DFT results

1. a free-standing (001) film of 6 cation layers cut from monoclinic (P21/c) Hf0.5Zr0.5O2, Hf and Zr in alternate planes, 2×1 cell, bare, doped with 2 Ga for Hf and 1 O vacancy per 53 Å² cell, dopants in the outermost cation layer at the face with the lower vacuum level before doping: r²SCAN+rVV10 (remark: not checked against measurements) solution energy (taking up β-Ga2O3 and giving off monoclinic HfO2) -0.163 eV per Ga, change on doping in the vacuum-level step (face with the higher vacuum level before doping minus face with the lower vacuum level before doping) -0.49 eV
2. free-standing (101) slab of tetragonal (P42/nmc) ZrO$_2$ with 6 cation layers, Ga one cation layer below the outermost, 2 Ga-for-Zr substitution and 1 missing O per 45 Å² cell, nothing adsorbed, axes of the 3.6 × 3.6 × 5.2 Å cell: r²SCAN on r²SCAN+rVV10 geometries (remark: not checked against measurements) solution energy (taking up β-Ga2O3 and giving off monoclinic ZrO2) 0.558 eV per Ga, change on doping in the vacuum-level step (face near the dopants minus far face) -0.20 eV